## OAc⁻ formation from Ru(OAc)3 by gas-phase DEA with loss of neutral Ru(OAc)2
r2SCAN-D4//ωB97X-D3(BJ) results
remark: not checked against measurements
thermochemical onset at 0 K: 0.42 eV

## the gas-phase dissociative ionization e⁻ + BeBr → Be⁺ + Br + 2 e⁻
ωB97M-V//ωB97X-D3(BJ) results
remark: not checked against measurements
thermochemical onset at 0 K: 12.05 eV

## the gas-phase dissociative electron attachment e⁻ + W(NtBu)2 → W(NtBu) + NtBu⁻
r2SCAN-D4//ωB97X-D3(BJ) results
remark: not checked against measurements
thermochemical onset at 0 K: 5.23 eV

## gas-phase ion-pair formation e⁻ + MePO3H2 → PO(OH)2⁻ + CH3⁺ + e⁻, parent molecule: methylphosphonic acid
PBE0-D3(BJ)//ωB97X-D3(BJ) results
remark: not checked against measurements
thermochemical onset at 0 K: 11.63 eV

## gas-phase dissociative ionization e⁻ + RuCp(allyl) → RuCp⁺ + allyl + 2 e⁻
B2GP-PLYP-D3(BJ)//ωB97X-D3(BJ) results
remark: not checked against measurements
thermochemical onset at 0 K: 9.70 eV

## dissociative ionization of gaseous FeI2(CO) by electron impact to give FeI2 + CO⁺ + 2 e⁻
CCSD(T)//ωB97X-D3(BJ) results
remark: not checked against measurements
thermochemical onset at 0 K: 14.58 eV

## gas-phase dissociative ionization e⁻ + AlH(NHMe) → Al(NHMe) + H⁺ + 2 e⁻
B2GP-PLYP-D3(BJ)//ωB97X-D3(BJ) results
remark: not checked against measurements
thermochemical onset at 0 K: 15.34 eV

## gas-phase dissociative ionization e⁻ + NMe → N + CH3⁺ + 2 e⁻
CCSD(T)//ωB97X-D3(BJ) results
remark: not checked against measurements
thermochemical onset at 0 K: 12.81 eV

## gas-phase dissociative ionization e⁻ + Hmmp → CH3OCHC(CH3)2OH⁺ + H + 2 e⁻, parent molecule: 1-methoxy-2-methyl-2-propanol
PBE0-D3(BJ)//ωB97X-D3(BJ) results
thermochemical onset at 0 K: 10.27 eV

## gas-phase dissociative ionization e⁻ + SiMe2(SH) → SiMe(SH) + CH3⁺ + 2 e⁻
CCSD(T)//ωB97X-D3(BJ) results
remark: not checked against measurements
thermochemical onset at 0 K: 11.98 eV

## gas-phase dissociative ionization e⁻ + AlMe2(NH3) → AlMe(NH3)⁺ + CH3 + 2 e⁻
CCSD(T)//ωB97X-D3(BJ) results
remark: not checked against measurements
thermochemical onset at 0 K: 8.62 eV

## gas-phase dissociative ionization e⁻ + ZrCpH2 → ZrH2⁺ + Cp + 2 e⁻
r2SCAN-D4//ωB97X-D3(BJ) results
remark: not checked against measurements
thermochemical onset at 0 K: 11.61 eV